- BiSO3F(100) slab in P21/m, 9.1 Å thick film: HSE06 (remark: doubtful: it includes the strain energy of another functional's geometry) surface energy γ 0.14 J/m²
- VMo2 in I4/mmm, (001) surface, 9.2 Å film: MVS work function 3.98 eV
- GaAl4N2As3 in R3m: PBEsol near-Fermi-level density of states (DOS, window half-width ≈ 0.2 eV) 0.077 states/eV per atom
- ScSeCl in Pmmn, 2D sheet, N = 3 layers: LDA conduction band minimum below the vacuum level 4.75 eV
- Ga2Co3Fe in P-3m1, Mn substituting for Fe, 25% Mn doping: PBEsol near-Fermi-level density of states (DOS, window half-width ≈ 0.4 eV) 0.551 states/eV per atom, electron spin polarization in an energy window around EF 10.41 %, net magnetic moment of the simulation cell (spin only) 19.66 μ_B, largest single-site spin moment (m_max) 2.795 μ_B
- C15 Cr2Ta, Mo substituting for Ta, 1 out of 8: PBEsol near-Fermi-level density of states (DOS, window half-width ≈ 0.4 eV) 1.116 states/eV per atom
- NaRbTeBr6 in P312, neutral interstitial O atom, 27-atom supercell, elemental reference states: LAK (remark: doubtful: it includes the strain energy of another functional's geometry) formation energy E_f 0.02 eV
- Ba2OTe in P4/nmm, P substituting for O, 1 out of 8: r2SCAN a 5.150 Å, unit cell dimension c 10.14 Å, ⟨dNN⟩ (dopant site, 5-fold coordination) 2.969 Å, relative change in volume per atom 4.035 %